First-principles data

ωB97M-V//ωB97X-D3(BJ) run on anion dissociation (RuO₂I⁻ → RuO₂⁻ + I, gas phase) (remark: not checked against measurements; unsure, as CCSD(T) disagrees) finished: dissociation energy (T = 0 K) = 3.22 eV
ωB97M-V//ωB97X-D3(BJ) run on the gas-phase dissociation IrCp(C2H4)(CO)⁻ → Ir(C2H4)(CO)⁻ + Cp (remark: not checked against measurements; the ion is at best metastable; a dipole-bound anion wouldn't show in this basis) finished: dissociation energy (T = 0 K) = 2.27 eV
ωB97M-V//ωB97X-D3(BJ) run on the gas-phase dissociation CrO2Br⁺ → CrO2⁺ + Br (remark: not checked against measurements; unsure, as CCSD(T) disagrees; the double hybrid and the other functionals disagree; a ground state's spin is unsure) finished: dissociation energy (T = 0 K) = 2.02 eV
ωB97M-V//ωB97X-D3(BJ) run on unimolecular decomposition POCl₃⁻ → O⁻ + PCl₃ in vacuum (remark: not checked against measurements) finished: dissociation energy (T = 0 K) = 5.33 eV